Computed values

According to BLYP+D3, a (100)-oriented triclinic LiCl$_2$ surface [No. 2] (slab thickness = 7.0 Å) has a calculated band gap of 2.9 eV. At the HSE level, the (010) surface of BaPdCl4 [Pbcn] (12.4 Å film) shows a calculated band gap of 3.2 eV. According to HSE, rhombohedral Ni$_2$Se$_3$ [No. 167] has a calculated band gap of 0.0 eV. At the HSE level, the (110) surface of Co2AgAl3 [P4/mmm] (8.0 Å film) (remark: doubtful: it includes the strain energy of another functional's geometry) shows a surface energy of 1.9 J/m2. At the HSE level, a (001)-oriented orthorhombic SrCa$_2$Te$_3$ surface [No. 71] (slab thickness = 6.8 Å) shows an ionization potential of 4.4 eV. At the vdW-DF2 level, neutral antisite platinum on the germanium sublattice in tetragonal Zr$_2$PtGe$_2$ [No. 127] (30 atoms per supercell, pure elements as reference) (remark: doubtful: it includes the strain energy of another functional's geometry) shows a formation energy of -0.8 eV. At the GGA-PBEsol level, antimony-site bismuth in trigonal HgSbP [No. 156] (1/9 substitution) shows a lattice constant a of 3.844 Å, a lattice constant c of 5.448 Å, a mean distance from the doped site to its 3 nearest neighbours of 2.763 Å and a change in volume per atom of 0.769 %. At the optB86b-vdW level, gold-site palladium in cubic Nb$_6$RhAu [No. 200] (1/4 substitution) shows a density of states within about 0.4 eV of the Fermi level of 1.038 states/eV per atom. According to GGA-PBEsol, the (11-20) surface of CsRbPtC2 [P3m1] (5.5 Å film) has an electron affinity of 0.6 eV. At the optB88-vdW level, a (001)-oriented orthorhombic HfZrCu$_3$ surface [No. 63] (slab thickness = 8.4 Å) (remark: doubtful: it includes the strain energy of another functional's geometry) shows a surface energy of 1.9 J/m2. At the r2SCAN+SOC level, a neutral iridium vacancy in orthorhombic SrIrIn$_6$ [No. 51] (supercell of 32 atoms) shows a density of states within about 0.4 eV of the Fermi level of 0.352 states/eV per atom. At the r²SCAN level, a neutral zinc vacancy (site 1 of 3) in monoclinic MgAu$_6$Zn$_5$ [No. 12] (supercell of 24 atoms) shows a mean outward shift of the defect site's first shell of neighbours of -0.092 Å and a largest shift of a host atom of 0.146 Å.